Calculated properties

Q: What does RPBE give for a single adsorbed Ir atom on Ir(111) surface-alloyed with Ag to 25% of the top layer (remark: the same calculation in r2SCAN+rVV10 missed its lab check on metal adatoms; the added element's arrangement is assumed)?
A: The energy of adsorption from the free atom (negative for stable adsorption) is -5.291 eV.

Q: What does r2SCAN give for the Al adatom on Al-terminated D513 Cu2Al3(0001) (top atoms shifted to the lowest form found in the cut's own cell) (remark: not checked against measurements; this form of the face wouldn't be stable in equilibrium)?
A: The effective formation energy with chemical potentials set by the stoichiometric bulk crystal at 300 °C is -0.77 eV.

Q: What does r2SCAN on r2SCAN+rVV10 geometries give for an F atom (bonded to C) of intact adsorbed CF on bare RuAl(110) (coverage 1.00 per nm²) (remark: at best metastable, as a reacted form is lower)?
A: The Q_Bader of F (ground state) is -0.65 e, the final-state partial charge on F from Bader analysis, including the charge of the core hole is 0.00 e and the extra electrons in the adsorbate's Bader volumes with the core hole relative to the ground state (overestimate of charge transfer) is 0.81.

Task: estimate the r2SCAN+rVV10 result for La-doped polar orthorhombic ZrO2 (Pca2₁) with La on 12.5% of cation sites and charge-compensating vacancies on 3.12% of O sites ((001) film at 0% biaxial strain, one quasi-random Zr28La4O62 cell, single domain, axis 1 the long one and 3 along the polarization as counted from fluorite) (remark: not checked against measurements; the polar phase is strongly distorted).
Answer: effective thin-film piezoelectric coefficient d33,f (substrate-clamped, along the surface normal) -1.03 pm/V

Q: What does BEEF-vdW on rescaled rev-vdW-DF2 geometries give for a single Al_Si defect 1.9 Å beneath the Si-terminated NbSi2(10-12) surface (remark: the same calculation in rev-vdW-DF2 missed its lab check on pure metals)?
A: The substitution energy of Al for Si relative to bulk Al and bulk Si is 0.57 eV and the E_segr from a like site at 4.1 Å depth to this site (negative if exothermic) is 0.22 eV.

Q: What does RPBE//rev-vdW-DF2 give for F atom transfer from adsorbed SiCl3F to the Si-terminated (112) surface of tetragonal WSi2, leaving SiCl3* (remark: not checked against measurements)?
A: The reaction energy with each species adsorbed separately is -1.25 eV.

Q: What does optB88-vdW//rev-vdW-DF2 give for TaI5 on Si-terminated TaSi2(10-12) (remark: the same calculation in rev-vdW-DF2 missed its lab check on binding energies; some starts fell apart, so it may be short-lived)?
A: The G_ads (harmonic), 10 Pa, 200 °C is -1.15 eV, the G_ads (harmonic), 10 Pa, 300 °C is -0.86 eV and the G_ads (harmonic), 10 Pa, 400 °C is -0.57 eV.

Q: What does transition-state theory on r2SCAN+rVV10 give for trimethylaluminium adsorbed on a full inhibitor layer of (dimethylamino)trimethylsilane (bound by SiMe3(NMe2) → SiC5H14N* + ½ H2; 1.9 per nm²) on Ru (0001), bare (1.57 nm² cell, gas at 10 Pa) (remark: not checked against measurements; the inhibitors move aside, over an unknown barrier; with estimated vibrations)?
A: The log10 θ_mol,eq (fractional, non-reactive) at 250 °C is -6.4.